Simulation summary

At the harmonic transition-state theory on RPBE//rev-vdW-DF2 level, chd* → cyclo[CH2CHCHCHCHCH]* + H* on Ir(111) with 6.8 Cl nm⁻² preadsorbed (1.03 nm² cell, chd: 1,3-cyclohexadiene) (remark: the barrier may be too high, as the path starts above the reactants' lowest state; the layer rearranges into a higher form than its reference, and a lower one may exist; any barrier to entering the layer is left out; may be too fast, as any rise to the separated fragments isn't counted) shows a log10 of the reaction probability per collision from the gas (300 °C, if the layer doesn't block it) of -22.1.